{"formula": "amorphous Al2O3 film surface with an areal OH density of 7.2/nm²", "case": "reaction O-[C6H12BO2]* + MoO2Cl2 → O-MoOCl2(O[C6H12BO2])* at a full inhibitor layer of pinacolborane (bound by HBpin + H* → BC6H12O2* + H2; 2.7 per nm²), less one molecule per cell,, A = 1.11 nm², P = 10 Pa", "xc": "transition-state theory on ωB97M-V//r2SCAN+rVV10", "remark": "not checked against measurements; one patch of a glass that a learned potential made; the product can fall back, so it assumes a further step that takes 1 s; the slab has a lower form; with estimated vibrations", "log10 of the net rate per site in s⁻¹ at 250 °C, ignoring competing reactions": -12.4, "log10 of the net rate per site in s⁻¹ at 400 °C, ignoring competing reactions": -12.1, "log10 of the net rate per site in s⁻¹ at 550 °C, ignoring competing reactions": -12.5}
{"formula": "a-Si3N4 with 4.3 NH2/nm² and 4.3 NH/nm²", "case": "reaction N-H* + Ru(EtCp)2 → N-Ru(EtCp)* + EtCpH (Ru(EtCp)2 = bis(ethylcyclopentadienyl)ruthenium) at a full inhibitor layer of (3-aminopropyl)triethoxysilane (bound by APTES → SiC9H22NO3* + H*; 1.7 per nm²), A = 1.16 nm², P = 10 Pa", "xc": "transition-state theory on rev-vdW-DF2//r2SCAN+rVV10", "remark": "not checked against measurements; an unconfirmed saddle; its edge-sharing tetrahedra may be unusually reactive; one patch of a glass that a learned potential made; the reference layer relaxed to a lower form; the separated products may be too high; the slab has a lower form; with estimated vibrations", "log10 of the net rate per site in s⁻¹ at 150 °C, ignoring competing reactions": -24.4, "log10 of the net rate per site in s⁻¹ at 250 °C, ignoring competing reactions": -20.1, "log10 of the net rate per site in s⁻¹ at 350 °C, ignoring competing reactions": -17.0}